1. Ni-site Ti in the Σ5 (210)/[001] symmetric tilt GB of NiAl with the CsCl structure, segregant areal density 1.36 nm^-2: r2SCAN meta-GGA d_min(Ti-Ni) 2.38 Å, d_min(Ti-Al) 2.61 Å, increase in normal expansion over the pure, solute-free grain boundary 0.11 Å